| formula | case | theory | remark | result |
|---|---|---|---|---|
| interstitial hydrogen in amorphous indium zinc oxide (In:Zn = 2:1) | model 8 (168 atoms/cell) | HSE06 (relaxed in HSE06) + transition-state theory with r2SCAN prefactors | a learned potential made the glass; the activation energy is too high, to judge by measurements; corrected for the glass's own relaxation | log10 of the diffusivity's Arrhenius prefactor in cm²/s (charge +1, 100 to 400 °C) -0.8 |
| an O vacancy in amorphous In-Zn oxide (In:Zn = 5:1) | 174-atom sample no. 3 | r2SCAN + transition-state theory | a learned potential made the glass; not checked against measurements; corrected for the glass's own relaxation | log10 of the diffusivity's Arrhenius prefactor in cm²/s (charge +2, 100 to 400 °C) -0.8 |
| interstitial H in amorphous In-Ga-Zn-O with an In:Ga:Zn atomic ratio of 4:1:1 | model 6 (174 atoms/cell) | r2SCAN + transition-state theory | a learned potential made the glass; the activation energy is too high, to judge by measurements | log10 of the diffusivity's Arrhenius prefactor in cm²/s (charge +1, 100 to 400 °C) -0.4 |
| interstitial H in amorphous In-Ga-Zn-O with an In:Ga:Zn atomic ratio of 1:2:1 | model 2 (171 atoms/cell) | r2SCAN + transition-state theory | a learned potential made the glass; the activation energy is too high, to judge by measurements | log10 of the diffusivity's Arrhenius prefactor in cm²/s (charge +1, 100 to 400 °C) -1.9 |